Computed values

Task: estimate the PBE0-D3(BJ) result for gaseous [Al(NCO)3]2.
Answer: minimum Al-N distance from the central atom to a ligand 1.756 Å, maximum centre–ligand Al–N bond distance 1.926 Å, central Al atomic charge from intrinsic atomic orbitals 1.35 e, atoms-in-molecules (AIM) charge of the central Al atom 2.54 e and intramolecular distance between the two central atoms 2.855 Å

Task: estimate the PBE0-D3(BJ) result for gaseous Al(NH2)2(NMe2).
Answer: minimum Al-N distance from the central atom to a ligand 1.771 Å, maximum centre–ligand Al–N bond distance 1.775 Å, central Al atomic charge from intrinsic atomic orbitals 1.27 e and atoms-in-molecules (AIM) charge of the central Al atom 2.45 e

Q: What does PBE0-D3(BJ) give for gaseous [Al(NH2)3]2?
A: The minimum Al-N distance from the central atom to a ligand is 1.790 Å, the maximum centre–ligand Al–N bond distance is 1.950 Å, the central Al atomic charge from intrinsic atomic orbitals is 1.25 e, the atoms-in-molecules (AIM) charge of the central Al atom is 2.49 e and the intramolecular distance between the two central atoms is 2.824 Å.

Q: What does r²SCAN give for AlN in P6_3mc (wurtzite, [0001] tension at a fixed hydrostatic pressure of 4 GPa, other stress components relaxed, stress and strain relative to the hydrostatic state)?
A: The shortest Al–N bond length at peak stress among bonds present in the unstrained crystal is 1.88 Å and the d_max(Al–N) at peak stress over pairs that are neighbors at zero strain is 2.22 Å.